Compound, Symmetry, System, Theory, Remark, Result
amorphous In-Ga-Zn-O (In:Ga:Zn = 1:4:1), -, "Ga atom (bonded to 4 O; 3.76 Å from the defect) at interstitial H (charge +1; as a hydroxyl; nearest metals Ga at 2.3 Å, Ga at 2.4 Å, Zn at 2.5 Å, Zn at 2.6 Å and Ga at 3.1 Å)", LAK on r²SCAN geometries, such values missed their lab check; a learned potential made the glass, ⁷¹Ga C_Q 9.9 MHz
gaseous InH3(SMe2), -, name: (dimethyl sulfide)trihydridoindium, binary-encounter-Bethe (BEB) theory on Hartree-Fock orbitals with an ωB97M-V threshold, this method missed its lab check, peak total electron-impact ionisation cross-section 14.6 Å²
clean CoSi2(111) with the surface stacking sequence Si/Co/Si, -, "W atom (bonded to O and 4 Cl, and to Si and Co of the surface) of intact adsorbed WOCl4, adsorption density 0.91 nm⁻²", r²SCAN ΔSCF on r²SCAN+rVV10 geometries, "not checked against measurements; partly dissociated, with a bond stretched by over 18%; at best metastable, as a reacted form is lower; less sure for a transition metal in a compound", "work-function-corrected W 4f7/2 binding-energy shift (φ of the adsorbate-free surface added) relative to W coordinated by O and 4 Cl in the free WOCl4 molecule -5.18 eV; initial-state part of the W 4f7/2 shift (relative to W bonded to O and 4 Cl in gaseous WOCl4, after adding the adsorbate-free surface's work function) -1.63 eV; final-state (screening) part of the W 4f7/2 shift (relative to W bonded to O and 4 Cl in gaseous WOCl4, after adding the adsorbate-free surface's work function) -3.55 eV"
cubic TaN, "Fm-3m, #225", "unsupported Ø 0.59 nm nanowire with [110] axial orientation, made, longitudinal transport at 300 K, one 8-atom Ta4N4 unit per period", RPBE on rescaled r²SCAN geometries, not checked against measurements, "ballistic conductance 2.00 G₀; ballistic conductance per unit cross-sectional area 0.557 ×10¹⁵ S/m²; area-normalized ballistic conductance relative to bulk 0.345; CRTA conductivity divided by the bulk value at identical τ 0.216; ballistic conductance fraction max(G↑, G↓)/(G↑ + G↓) 50 %"
hydroxylated α-Al2O3 (0001) facet with bridge-bonded OH at a surface concentration of 15.3/nm², -, "O atom (bonded to C and Ti; accepting 2 H bonds from O; one of 4 alike) of intact adsorbed Ti(OMe)4, adsorption density 0.73 nm⁻²", r²SCAN on r²SCAN+rVV10 geometries, -, "O Bader charge (ground state) -1.18 e; Bader charge on O in the core-hole state, including the charge of the hole -0.71 e; Bader electrons gained by the adsorbate upon core-hole creation (overestimates the charge transfer) 0.11; range (max − min) of O 1s shifts over like atoms in the initial-state approximation 0.22 eV"
hydroxylated α-quartz SiO2(10-10) with 7.6 vicinal silanols nm⁻², -, "etch step (*O)3SiF + H2O(g) → (*O)2SiF(OH) + *OH (H2O breaking the Si-O back bond), 1.31 nm² surface cell", transition-state theory on HSE06-D3(BJ)//r²SCAN+rVV10 with a ωB97M-V cluster correction, r2SCAN+rVV10 missed its lab check on barriers, "log10 reaction rate (s⁻¹ per free site, from gas, 1 Torr, 250 °C) -7.5; log10 reaction rate (s⁻¹ per free site, from gas, 1 Torr, 600 °C) -3.8; log10 of the rate constant in s⁻¹ for passage from the adsorbed state through the TS at 25 °C -15.1; log10 of the rate constant in s⁻¹ for passage from the adsorbed state through the TS at 250 °C -3.5; log10 of the rate constant in s⁻¹ for passage from the adsorbed state through the TS at 600 °C 2.6"
a free-standing (201) film of 8 cation layers cut from antipolar orthorhombic (Pbca) HfO2, -, "indexed on a 10.0 × 5.2 × 5.0 Å cell, with 3 H2O taken up on each face per 74 Å² cell", r²SCAN+rVV10, not checked against measurements; sensitive to the arrangement of H, ECoN in cation layer 7 (numbered from the side with the higher vacuum level) 6.8; ECoN in cation layer 8 (numbered from the side with the higher vacuum level) 5.7
"CdS:In (wurtzite, P63mc) with In_Cd on 6.25% of the Cd sublattice, 1.2×10²¹ cm⁻³", -, "ordered neutral dopants, r2SCAN+rVV10 lattice parameters of the pristine host, spin-orbit coupling neglected", LAK on r²SCAN geometries, "the same calculation in HSE06 missed its lab check; the mass is rough, as the band is strongly mixed", optical (conductivity) effective mass of electrons 0.541 mₑ; intraband plasma frequency 1.78 eV
amorphous In-Zn-O with In:Zn = 5:1, -, "In atom (bonded to 5 O at 2.09 to 2.22 Å) (the lower in coupling of 2 such), quenched structure 6, no defects", r²SCAN with semicore states, "such values missed their lab check, which had only other elements; a learned potential made the glass", C_Q(¹¹⁵In) 155 MHz
amorphous In-Ga-O with In:Ga = 2:1, -, "O atom (bonded to 3 In and 1 Ga; 3.32 Å from the defect) at an O vacancy with one H 2.6 Å away (charge -1; as H on metal; the missing O was bonded to 2 In and 1 Ga; the metals nearest to the vacant site are In at 1.4 Å, In at 1.9 Å, Ga at 2.2 Å, In at 3.4 Å and In at 3.4 Å)", LAK on r²SCAN geometries, "such values missed their lab check; a learned potential made the glass; metals trap two of the electrons, and in HSE06 such forms are almost never as stable as charge +1", ¹⁷O QCC (C_Q) -2.81 MHz
"OH/NH-terminated β-Si3N4(0001) (6.0 OH/nm², 6.0 NH/nm²)", -, "etch step (*N)2(*NH)SiF + HF(g) → (*N)(*NH)SiF2 + *NH (HF breaking the Si-N back bond (to *N), with a neighbouring group of the surface as the proton's relay), 1.50 nm² surface cell", HSE06-D3(BJ)//r²SCAN+rVV10 with a ωB97M-V cluster correction, "r2SCAN+rVV10 missed its lab check on barriers; a higher saddle may lie on the way; a lower path may exist; the surface is metastable, as it has a lower form", E_act (adsorbed reactants → TS) 2.25 eV; energy of the transition state with respect to the infinitely separated reactants 1.71 eV; E_a (reverse) 1.50 eV
"Ir(111)-(2×2)-O (θ = 1/4, fcc sites)", -, "surface O atom (bonded to 2 Ir, and to Ru of the adsorbate; 0.4 Å above the adsorbate-free surface's top heavy atom) beside the adsorbed product of the step Ru(EtCp)2 → Ru(EtCp)* + EtCp*, adsorption density 0.98 nm⁻²", PBEsol ΔSCF on r²SCAN+rVV10 geometries, "its lab check passed, but had no case like this; the product may have lower forms", O 1s core-level binding energy relative to E_F (calibrated against one experimental peak) 530.23 eV
the aqueous cleavage of the Si-N bond of Si(NH2)2(OH)-NHSiH3 (a cluster model of silicon nitride) by HF2⁻, -, "no further explicit waters, etchant at 1 mol/L, associative path", r²SCAN-D4/SMD//B3LYP-D4, "this method missed its lab check; probably overstates the barrier, as another protonated group would leave first; with so few waters the barrier may be far off; ωB97M-V's Si-N barriers are far below those from measured etch rates", "ΔG‡(25 °C, largest rise from reactants or any earlier minimum) 76.2 kJ mol⁻¹; decadic logarithm of the Eyring–Polanyi rate per bond in s⁻¹ at 25 °C with etchant at 1 mol dm⁻³ -0.6"
nitrided SiO2 layer on the basal faces of 4H-SiC, -, C atom (bonded to 1 H at 1.10 Å and 3 Si at 1.90 to 2.15 Å; 2.2 Å from the defect's centre; 0.9 Å into the amorphous SiO2 from the interface at the Si face (0001) of 4H-SiC) at an O vacancy (charge +1; spin moment 1 μB; 2.0 Å into the amorphous SiO2 from the interface at the Si face (0001) of 4H-SiC) in a stack, HSE06, one small model of the interface; atoms move off their sites; the carrier is trapped on other atoms nearby, ground-state IAO charge of C -0.91 e
pristine Ru(0001), -, "Cr atom (bonded to 6 C, and to 3 Ru of the surface) of intact adsorbed Cr(CO)6, adsorption density 0.99 nm⁻²", PBEsol ΔSCF on r²SCAN+rVV10 geometries, "its lab check passed, but had no case like this; its calibration, in a metal, may not carry over; at best metastable, as a reacted form is lower; less sure for a transition metal in a compound", Cr 2p3/2 core-level binding energy relative to E_F (calibrated against one experimental peak) 574.33 eV
"initially bare Ta(110), after adsorbing 6.5 O per nm²", -, 0.92 nm² cell, r²SCAN+rVV10, this method missed its lab check on level shifts, surface work function 4.47 eV; work function change relative to the unmodified surface -0.47 eV
rutile GeO2, P42/mnm, "vanadium (V, which isn't a vacancy) on Ge's site, charge -1, spin 1, about D2h symmetry, nucleus: V with 6 O at 1.97 Å, part of the defect and with the most spin", DD-PBE0 on HSE06 geometries, not checked against measurements, ⁵¹V quadrupolar coupling constant 10.1 MHz
zinc-blende AlAs, -, "V_Al center, overall spin moment 2 μB when the defect charge is +1, 3 μB when it is 0, metastable arrangement when it is +1", HSE06 + one-dimensional multiphonon theory, "the same atoms are lower as another defect; may be a broken-symmetry spin state; the spin is unsure; such values missed their lab check badly, and real capture can be far faster", "σ_p (direct multiphonon, 300 K, q = 0) 2.6e-15 cm²; σ_p (direct multiphonon, 150 K, q = 0) 1.6e-15 cm²; σ_p (direct multiphonon, 450 K, q = 0) 2.8e-15 cm²; direct multiphonon hole capture coefficient at 300 K for the defect in charge state 0 3.1e-08 cm³/s; E_a(σ_p) near 300 K, q = 0 before capture 0.01 eV"
Ta on Hf's site near the interface of monoclinic HfO2(001) on amorphous SiO2, -, "1.0 Å into the monoclinic HfO2 from interface 2, at a site bonded to 7 O, Fermi level at the VBM of monoclinic HfO2, against bcc Ta and hcp Hf", r²SCAN, one site in one model; not checked against measurements, "ΔE_f, charge state +1 -0.65 eV; ΔE_f, charge state 0 3.47 eV; ΔE_f, charge state -1 8.27 eV"
amorphous In-Ga-Zn-O (In:Ga:Zn = 1:3:6), -, "O vacancy with one H 2.4 Å away (charge 0; as H on metal; the missing O was bonded to 1 Ga and 2 Zn; the metals nearest to the vacant site are Zn at 1.6 Å, Ga at 1.8 Å, Ga at 2.7 Å, Zn at 2.9 Å and Zn at 3.4 Å)", HSE06, not checked against measurements; a learned potential made the glass, energy of charge state q minus the mean energy of states q−1 and q+1 (q is never stable when positive) 1.16 eV
β-Ga2O3, C2/m, "P on O's site, on the O site with 4 Ga neighbours at a mean 2.01 Å, and after taking an electron on the O site with 3 Ga neighbours at a mean 1.87 Å, net spin 0 μB at charge +7 and 1 μB at charge +6", HISS, "it has rearranged away from the named sites; the same atoms are lower as another defect; one charge is never the lowest (negative U); an unsure charge correction; one vibration describes it poorly; the host also self-traps holes; such barriers missed their lab check, and real ones can be far lower", "E_b,p (classical, CC diagram, q = +6 before capture) 0.06 eV"
"Si(100)-(2×1), with one H on each dimer atom", -, "reaction Si-H* + WCl5 → Si-WCl4* + HCl (ligand exchange on a hydrogen-ended surface), 1.18 nm² cell", transition-state theory on HSE06-D3(BJ)//r²SCAN+rVV10 with a ωB97M-V cluster correction, not checked against measurements, lg(k/s⁻¹) for passage over the barrier from the adsorbed state at 300 °C 3.4; lg(k/s⁻¹) for passage over the barrier from the adsorbed state at 400 °C 4.9
amorphous SiOCN with 11% H (modelled as Si40O40N18C10H14), -, "reaction Si-O + CH3OH → Si-OCH3 + H-O of one molecule with one Si-O bond, at one 1.63 Å bond picked for a low transition state, with the attacked Si bonded to 4 O, and the leaving O to 2 Si at an angle of 156° to the bond", rev-vdW-DF2 on r²SCAN+rVV10 geometries, the same calculation in r2SCAN+rVV10 missed its lab check on reaction energies; the glass is a bond-switching model, ΔE_r with respect to the isolated gas molecule and the empty glass host (exothermic if < 0) -0.71 eV
isolated Hf adatom at the B-type step (triangular microfacet) on Pd(111), -, -, transition-state theory on PBEsol, "the same calculation in r2SCAN+rVV10 missed its lab check on barriers; the adatom is metastable, as it's lower once it enters or rearranges the surface; the program warned about an electronic state", terrace hopping rate per path at 25 °C 4.8e+10 s⁻¹; terrace hopping rate per path at 100 °C 1e+11 s⁻¹